First-principles data

[DFT-r2SCAN] amorphous In2O3, In atom (bonded to 6 O; 3.59 Å from the defect) at an O vacancy holding one H (charge +1; as H on metal; the missing O was bonded to 4 In; nearest metals In at 1.9 Å, In at 2.2 Å, In at 2.2 Å, In at 2.7 Å and In at 3.4 Å) (remark: not checked against measurements; a learned potential made the glass; without the cell's charged background, about 0.2 eV higher per unit of positive charge; with the core hole its sign may differ): In 1s binding energy shift in the initial-state approximation, relative to the In mean in the pristine film = -0.04 eV, initial-state contribution to the In 1s binding energy shift, referenced to the same atom with no defect present = 0.04 eV
[DFT-r2SCAN] amorphous In-Zn-O with In:Zn = 2:1, In atom (bonded to 6 O; to 5 O without the defect; 3.50 Å from the defect) at an O vacancy holding two H (charge +2; as one H on metal and a hydroxyl; the missing O was bonded to 4 In; nearest metals In at 1.9 Å, In at 2.0 Å, In at 2.4 Å, In at 2.6 Å and In at 3.3 Å) (remark: not checked against measurements; a learned potential made the glass; includes a lasting rearrangement of the glass; without the cell's charged background, about 0.2 eV higher per unit of positive charge; with the core hole its sign may differ): In 1s binding energy shift in the initial-state approximation, relative to the In mean in the pristine film = 0.28 eV, initial-state contribution to the In 1s binding energy shift, referenced to the same atom with no defect present = 0.07 eV
[DFT-r2SCAN] a-In–Ga–Zn–O with cation ratio In:Ga:Zn = 3:2:1, In atom (with a share of the trapped electrons; neighbours O at 2.10, 2.16, 2.25 and 2.35 Å; nearest metal In at 2.94 Å; 1.9 Å from the defect) at an O vacancy with one H 2.4 Å away (charge -1; as H on metal; the missing O was bonded to 1 In, 1 Ga and 2 Zn; the metals nearest to the vacant site are In at 1.7 Å, In at 1.9 Å, Ga at 2.5 Å, In at 2.5 Å and In at 3.4 Å) (remark: not checked against measurements; a learned potential made the glass; it may ionize in a larger cell; metals trap two of the electrons, and in HSE06 such forms are almost never as stable as charge +1; without the cell's charged background, about 0.2 eV higher per unit of positive charge; with the core hole its sign may differ): In 1s binding energy shift in the initial-state approximation, relative to the In mean in the pristine film = -0.01 eV, initial-state contribution to the In 1s binding energy shift, referenced to the same atom with no defect present = 0.10 eV
[DFT-r2SCAN] a-In–Ga–Zn–O with cation ratio In:Ga:Zn = 2:1:3, In atom (bonded to 5 O; 3.37 Å from the defect) at interstitial H (charge +1; as a hydroxyl; nearest metals Zn at 2.3 Å, Zn at 2.5 Å, Zn at 2.5 Å, Zn at 2.6 Å and Ga at 2.8 Å) (remark: not checked against measurements; a learned potential made the glass; without the cell's charged background, about 0.2 eV higher per unit of positive charge; with the core hole its sign may differ): In 1s binding energy shift in the initial-state approximation, relative to the In mean in the pristine film = -0.06 eV, initial-state contribution to the In 1s binding energy shift, referenced to the same atom with no defect present = 0.06 eV
[DFT-r2SCAN] amorphous In-Zn oxide (In:Zn = 5:1), In atom (neighbours O at 2.09, 2.15, 2.15, 2.19, 2.20 and 2.22 Å; nearest metal In at 3.07 Å; 2.77 Å from the defect) at interstitial H (charge +1; as a hydroxyl; nearest metals In at 2.6 Å, In at 2.6 Å, In at 2.6 Å, In at 2.8 Å and Zn at 2.8 Å) (remark: not checked against measurements; a learned potential made the glass; includes a lasting rearrangement of the glass; without the cell's charged background, about 0.2 eV higher per unit of positive charge; with the core hole its sign may differ): In 1s binding energy shift in the initial-state approximation, relative to the In mean in the pristine film = -0.40 eV, initial-state contribution to the In 1s binding energy shift, referenced to the same atom with no defect present = -0.26 eV
[DFT-r2SCAN] amorphous In-Ga-O with In:Ga = 2:1, In atom (bonded to 6 O; 4.00 Å from the defect) at an O vacancy holding two H (charge 0; as two H on metals; the missing O was bonded to 4 In; nearest metals In at 2.2 Å, In at 2.2 Å, In at 2.3 Å, In at 2.4 Å and Ga at 3.7 Å) (remark: not checked against measurements; a learned potential made the glass; with the core hole its sign may differ): In 1s binding energy shift in the initial-state approximation, relative to the In mean in the pristine film = -0.08 eV, initial-state contribution to the In 1s binding energy shift, referenced to the same atom with no defect present = -0.02 eV
[DFT-r2SCAN] a-In–Ga–Zn–O with cation ratio In:Ga:Zn = 3:1:1, In atom (bonded to 6 O; 3.07 Å from the defect) at an O vacancy with one H 2.2 Å away (charge -1; as H on metal; the missing O was bonded to 2 In and 1 Zn; the metals nearest to the vacant site are In at 1.6 Å, Zn at 1.7 Å, In at 2.4 Å, Ga at 3.3 Å and In at 3.5 Å) (remark: not checked against measurements; a learned potential made the glass; it may ionize in a larger cell; metals trap two of the electrons, and in HSE06 such forms are almost never as stable as charge +1; without the cell's charged background, about 0.2 eV higher per unit of positive charge; with the core hole its sign may differ): In 1s binding energy shift in the initial-state approximation, relative to the In mean in the pristine film = 0.23 eV, initial-state contribution to the In 1s binding energy shift, referenced to the same atom with no defect present = -0.01 eV
[DFT-r2SCAN] a-In–Ga–Zn–O with cation ratio In:Ga:Zn = 10:1:1, In atom (bonded to 6 O; 3.38 Å from the defect) at interstitial H (charge -1; as a hydroxyl; nearest metals In at 2.4 Å, In at 2.7 Å, In at 2.8 Å, Ga at 2.9 Å and In at 3.4 Å) (remark: not checked against measurements; a learned potential made the glass; the structure isn't a minimum in HSE06; it may ionize in a larger cell; metals trap two of the electrons, and in HSE06 such forms are almost never as stable as charge +1; includes a lasting rearrangement of the glass; without the cell's charged background, about 0.2 eV higher per unit of positive charge; with the core hole its sign may differ): In 1s binding energy shift in the initial-state approximation, relative to the In mean in the pristine film = 0.10 eV, initial-state contribution to the In 1s binding energy shift, referenced to the same atom with no defect present = 0.12 eV